SrYO2 in P21/m / r²SCAN / cell volume per atom: 18.4 Å3/atom
HfSn3O5 in P21/c, No. 14 / r2SCAN+rVV10 / cell volume per atom: 15.2 Å3/atom
Cu2VO5 in Pnma / r²SCAN / enthalpy of formation: -1.44 eV atom⁻¹
Mg2SiO4 in I-4, No. 82 / r²SCAN / magnetic moment: 0.00 μB/atom
Mn2HgCd in Fm-3m, No. 225 / r²SCAN / enthalpy of formation: 0.05 eV atom⁻¹
Cu2O2(SeO4) in P42/mcm / r2SCAN+rVV10 / cell volume per atom: 11.9 Å3/atom
Cu2TcO3 in P63/mcm, No. 193 / r2SCAN+U / B_0: 139 GPa
Ba2Ru in P-3m1, No. 164, double counting: fixed, bands: r2scan, kelvin: 600 / r2SCAN+DMFT at 600 K with a fixed double counting, paramagnetic / gap in the paramagnetic DMFT spectral function: 0.0 eV / m*/m_band (DMFT): 1.04 / DMFT long-time local moment along one axis in the paramagnetic state, maximum over sites: 0.12 μB / largest instantaneous local magnetic moment along one axis from DMFT: 1.13 μB
YSn2S3Cl in R3m / r2SCAN+rVV10 / mass per unit volume: 4.08 g/cc / cohesive energy E_c: 4.33 eV atom⁻¹
RhZn3Sb3 in P-31m, No. 162 / r2SCAN+rVV10 / cell volume per atom: 21.2 Å3/atom
AlSnAsO4 in Pbam, No. 55 / r2SCAN+rVV10 / enthalpy of formation: -2.09 eV atom⁻¹
ZrCoNi4 in F-43m, No. 216 / r²SCAN / magnetic moment: 0.44 μB/atom